We ran HSE06 on r2SCAN geometries on an O atom (bonded to 3 Ga; 3.02 Å from the defect) at an O vacancy holding one H (charge +1; as H on metal; the missing O was bonded to 3 Ga; nearest metals Ga at 1.9 Å, Ga at 2.0 Å, Ga at 2.4 Å, Ga at 2.8 Å and Ga at 3.6 Å) in amorphous Ga₂O₃ (a-Ga₂O₃) (remark: such values missed their lab check; a learned potential made the glass) and found that its ¹⁷O quadrupolar coupling constant C_Q is 5.06 MHz. When the adsorbed product of the step O-H* + O-Si(SiCl3)Cl2* → (O)2Si(SiCl3)Cl* + HCl (earlier: Si2Cl6 binds at O-H and loses Cl as HCl; SiCl3 = trichlorosilyl) on hydroxylated α-Al₂O₃ (0001) facet with bridge-bonded OH at a surface concentration of 15.3/nm² (areal coverage of 0.73 per square nanometer) is calculated with r2SCAN on r2SCAN+rVV10 geometries (remark: the product may have lower forms), the vacuum level with the adsorbate relative to that of the adsorbate-free surface is 1.04 eV. We ran HSE06 hybrid DFT on a Re-for-Zn substitution in zinc-blende ZnS (F-43m) (Δμi = 0 for all elements, relative to the elemental phases) (remark: a hybrid suits this metal reservoir poorly; not checked against measurements) and found that its formation energy (charge -1, Fermi level at VBM) is 8.00 eV. We ran RPBE on migration of Si along a Σ3 [1-10](111) symmetric tilt grain boundary in fcc-Rh (remark: the same calculation in r2SCAN missed its lab check) and found that its diffusion activation energy along [1-10], including any defect formation is 2.40 eV, its diffusion activation energy along [11-2], including any defect formation is 2.40 eV, its activation energy in the easiest direction minus the bulk value is -0.21 eV and its difference between grain-boundary and bulk activation energies plus segregation energy (lowest-barrier direction) is -0.27 eV. When a Ga atom (bonded to 5 O at 1.87 to 1.98 Å) in a-In–Ga–Zn–O with cation ratio In:Ga:Zn = 1:4:1 (defect-free, melt-quenched sample 4) is calculated with r2SCAN meta-GGA (remark: such values missed their lab check; a learned potential made the glass), the ⁷¹Ga NMR quadrupolar coupling parameter C_Q is 9.4 MHz and the EFG asymmetry parameter η is 0.34. When a Sr-for-Ge substitution in cristobalite-like germanium(IV) selenide (I-42d) is calculated with HSE06 hybrid DFT, the nearest-neighbor Sr-Se distance (charge state +2) is 2.88 angstrom, the off-center displacement of Sr (charge state +2) is 2.08 angstrom, the nearest-neighbor Sr-Se distance (charge state 0) is 2.86 angstrom, the off-center displacement of Sr (charge state 0) is 2.55 angstrom, the nearest-neighbor Sr-Se distance (charge state -2) is 2.90 angstrom and the off-center displacement of Sr (charge state -2) is 0.07 angstrom. When a C atom (in C4H12NO3Si; bonded to 3 H and C; one of 3 alike) of the adsorbed product of the step O-SiH2(NHtBu)* + O3 → O-SiH(NHtBu)(OOOH)* (earlier: SiH2(NHtBu)2 binds at O-H and loses NHtBu as tBuNH2) on α-cristobalite SiO₂(101) slab with single (Q3) silanols at a coverage of 4.9 nm⁻² (areal coverage of 0.61 per square nanometer) is calculated with r2SCAN+rVV10 (remark: the product may have lower forms), the d(C–H) is 1.09 angstrom, the C-C bond distance is 1.52 angstrom and the z − z(top heavy atom of the adsorbate-free surface) is 3.3 angstrom. We ran LAK on r2SCAN geometries on an O atom (neighbours In at 2.16 Å (which has 4 O), In at 2.18 Å (5 O), In at 2.21 Å (6 O), In at 2.21 Å (6 O); 2.53 Å from the defect) at an O vacancy holding one H (charge -1; as H on metal; the missing O was bonded to 3 In; nearest metals In at 1.7 Å, In at 2.3 Å, In at 2.5 Å, In at 3.0 Å and In at 3.0 Å) in amorphous In-Zn oxide (In:Zn = 2:1) (remark: such values missed their lab check; a learned potential made the glass; the structure isn't a minimum in HSE06; it may ionize in a larger cell; metals trap two of the electrons, and in HSE06 such forms are almost never as stable as charge +1) and found that its ¹⁷O quadrupolar coupling constant C_Q is 1.59 MHz and its EFG asymmetry parameter η is 0.46. We ran DFT (PBEsol) on polar orthorhombic Hf₀.₇₅Zr₀.₂₅O₂ (space group 29) with a cation-site Ti fraction of 3.12% (zero external stress, random alloy modelled by one Hf₂₃Zr₈TiO₆₄ SQS) (remark: not checked against measurements) and found that its polycrystalline bulk modulus in the Hill approximation is 211 GPa and its polycrystalline shear modulus in the Hill approximation is 109 GPa. We ran PBE0-D3(BJ)//ωB97X-D3(BJ) on the gas-phase protolysis WOCl3I + HI → WOCl2I2 + HCl (remark: the same calculation in ωB97M-V missed its lab check on activation energies) and found that its enthalpy of the singlet transition state relative to the separated reactants at 298 K is 38.2 kJ mol⁻¹. When the reaction CH3* + H* → CH4(g) (recombinative desorption) at the two atoms of one dimer (Ge-CH3 and Ge-H) on otherwise Cl-saturated Ge(001)(2×1) (2.56 nm² simulation cell) is calculated with r2SCAN+rVV10 (remark: not checked against measurements), the reaction energy with products at infinite separation is 1.16 eV, the reaction energy to the adsorbed products, before desorption is 0.90 eV and the product desorption energy is 0.25 eV. We ran ωB97M-V/SMD//B3LYP-D4 with no outer waters on the aqueous conversion of [Ga(C5H7NO4)(H2O)3]⁺ (octahedral, singlet, ligand bound by 1 amine N and 2 carboxyl O) to [Ga(C5H8NO4)(OH)(H2O)3]⁺ (octahedral, singlet, ligand bound by 1 amine N and 1 carboxyl O, protonated at carboxyl O) (balanced by liquid water; ligand, in any protonation state: L-glutamate) (remark: not checked against measurements) and found that its ΔG°(25 °C) is 6.7 kJ mol⁻¹. When a Ga atom (bonded to 4 O; 3.29 Å from the defect) at an O vacancy (charge 0; the missing O was bonded to 2 In and 2 Ga; nearest metals In at 1.8 Å, Ga at 2.1 Å, Ga at 2.1 Å, In at 2.6 Å and Ga at 3.3 Å) in amorphous In-Ga oxide (In:Ga = 1:2) is calculated with HSE06 on r2SCAN geometries (remark: such values missed their lab check; a learned potential made the glass), the ⁷¹Ga NMR quadrupolar coupling parameter C_Q is 13.6 MHz. We ran RPBE at r2SCAN's lattice on a defect pair of a S-for-As substitution and a Ga monovacancy in zinc-blende gallium(III) arsenide (charge -2, C3v symmetry, local vibrational mode: the only one, 2-fold degenerate) (remark: may lie within the host's longitudinal optical band) and found that its harmonic vibrational frequency (64-site supercell, single k-point) is 295 1/cm. We ran r2SCAN-D4/SMD//B3LYP-D4 with no outer waters on the aqueous conversion of [VO(C2H4NO2)(H2O)3]⁺ (distorted octahedral, doublet, ligand bound by 1 amine N and 1 carboxyl O) to [VO(C2H5NO2)(OH)(H2O)3]⁺ (octahedral, doublet, ligand bound by 1 carboxyl O, protonated at amine N) (balanced by liquid water; ligand, in any protonation state: glycinate) (remark: not checked against measurements) and found that its ΔG°(25 °C) is 11.9 kJ mol⁻¹. We ran r2SCAN meta-GGA on a Na-for-Al substitution in wurtzite aluminium nitride (total magnetization (μB): 1 for q = -1, 0 for q = -2) and found that its ΔQ (-1/-2) is 0.95 amu^½ Å and its largest single-atom relaxation between charge states -1 and -2 is 0.09 angstrom. When the reaction H2* → 2 H* on Ir(111) precovered with 7.8 NH per nm² (1.03 nm² cell) is calculated with r2SCAN+rVV10//rev-vdW-DF2 (remark: the same calculation in rev-vdW-DF2 missed its lab check on clean surfaces' barriers; the layer rearranges into a lower form than its reference; the layer has a lower arrangement that the search missed; the barrier may be too high, as the path starts above the reactants' lowest state; counts from the reactant's rearranged layer; the top may be too high, as its layer is in a higher form than the reactant's; the saddle is mainly another motion than the bond's breaking), the activation barrier relative to the adsorbed reactant is 0.63 eV. We ran PBE0-D3(BJ)/SMD//B3LYP-D4 with 12 explicit outer waters on the aqueous half-reaction [TiOF2(OH)2]²⁻ + H2O + H⁺ + e⁻ ⇌ [TiF2(OH)3(H2O)]²⁻ (remark: the method's mean absolute error on like measurements is 0.19 V) and found that its standard-state reduction potential referenced to SHE is -0.68 V. When the recoil ejection of HfCl from the surface of initially bare monoclinic HfO2(-111), then modified (O replaced by 2 Cl: 3.1 per nm²) (kick along the outward normal to the group HfCl as a whole with ligands that it shared with its neighbours, which has 4 Hf-O, 1 Hf-Cl and 1 Cl-Hf bonds to the surface and whose Hf lies 2.33 Å below the highest atom, 1.31 nm² cell at 0 K, one trajectory after a recoil of 25.31 eV, the departing fragment being the kicked atoms with any ligands that hung on them, less any that have broken away) is calculated with r2SCAN molecular dynamics, the maximum restoring force on the departing fragment is 6.73 eV/Å and the upward displacement of the departing fragment at the peak retarding force is 0.95 angstrom. We ran harmonic transition-state theory on r2SCAN+rVV10//rev-vdW-DF2 on the reaction TaHCp2* → TaH(Cp)* + (Cp)* on N-terminated ε-TaN(10-11) (remark: the same calculation in rev-vdW-DF2 missed its lab check on barriers; an adsorbate's ring lies on the surface, and has nearly left its metal) and found that its log10(k1/s⁻¹), forward step, T = 200 °C is 5.9, its log10(k1/s⁻¹), forward step, T = 300 °C is 7.1 and its log10(k1/s⁻¹), forward step, T = 400 °C is 8.0. When Al-terminated NiAl(100) with subsurface interstitial C (C coverage of 1.5 atoms/nm², most favorable site at most 2.15 Å beneath the surface) is calculated with rev-vdW-DF2 (remark: a host atom moved far off its site; metastable, as a structure with a displaced host atom lies lower), the lowest of the three C normal-mode frequencies in a rigid host is 394 1/cm, the wavenumber ν̃ of the second highest of three localised carbon vibrations in a static lattice is 449 1/cm and the highest of the three vibrational frequencies of C (host atoms fixed) is 582 1/cm. We ran HSE06 hybrid DFT on a Sr-for-Ga substitution in wurtzite gallium(III) nitride (P6₃mc) (charge +1, spin 1, about Cs symmetry, nucleus: Ga with 4 N at 1.91 to 1.99 Å, 1.99 Å from the atom with the most spin, mean of 2 alike) and found that its ⁶⁹Ga quadrupole coupling constant is 26.4 MHz, its EFG asymmetry parameter η is 0.64, its N↑ − N↓ in the atom's Voronoi cell is -0.005 electrons, its s contribution to the site's PAW-sphere spin magnetisation is -0.004 electrons, its Np↑ − Np↓ in the atom's PAW sphere is -0.011 electrons and its integrated d spin density inside the atomic PAW sphere is 0.008 electrons. We ran rev-vdW-DF2 on an ordered monolayer of the thiol C11H24S (R-SH → RS* + ½ H2, R = undecyl) on adsorbate-free RuAl(110) (remark: this kind of calculation missed its lab check; r2SCAN+rVV10's magnetism here may be an artefact) and found that its energetically most favorable coverage on a per-molecule basis (out of 3.19, 3.99 and 5.32) is 3.99 molecules/nm². We ran r2SCAN+rVV10 on I-adsorbed ZrN(100) (θ = 1.2 I/nm², initially adsorbate-free surface) (in-plane supercell area: 0.84 nm2) (remark: from a provisional projection) and found that its mean I-Zr ICOHP for added iodine bonded to 1 Zr is -3.18 eV and its average I–Zr ICOBI of added I atoms coordinated to 1 Zr is 0.63.